Simulation summary

compound & space group & case & theory & remark & result \\
\hline
Zr2AuAl2 & P4/mbm, no. 127 & (100)-oriented surface, d_slab = 13.1 Å & WC & doubtful: it includes the strain energy of another functional's geometry & surface energy γ 2.06 J m-2 \\
GaAl4PSb4 & Imm2, no. 44 & (100)-oriented surface, d_slab = 8.5 Å & LDA & - & E_vac − E_CBM 4.33 eV \\
La8As5P & I-4, no. 82 & antimony replacing arsenic (Sb_As) (site 2 of 2), 20% Sb doping & rev-vdW-DF2 & - & DOS within ~0.4 eV of EF 0.810 states/eV per atom \\
Cd2HgZnTe4 & Amm2, no. 38 & selenium replacing tellurium (Se_Te) (next to 2 Cd and 2 Hg), 1 out of 16 & BLYP & - & theoretical widest gap in the density of states around EF 0.314 eV; theoretical energy of the lowest unoccupied state relative to the highest occupied state 0.314 eV \\
BaPt2As2 & I4/mmm, no. 139 & (100)-oriented surface, d_slab = 4.5 Å & HSEsol & doubtful: it includes the strain energy of another functional's geometry & surface energy γ 1.00 J m-2 \\
CuTe2Se2 & P-1, no. 2 & neutral hydrogen interstitial (H_i), relative to the pure elements, supercell of 30 atoms & PET-OMAD-S (machine-learned potential) & - & E_form 0.26 eV \\
TiMo4S8Se2 & Cm, no. 8 & - & rVV10 & - & volume per atom 19.1 Å³/atom \\
Ba2Pd6SnSb & C2/m, no. 12 & neutral palladium vacancy (V_Pd) (site 1 of 2), 30-atom simulation cell & PBEsol & - & DOS within ~0.4 eV of EF 0.448 states/eV per atom \\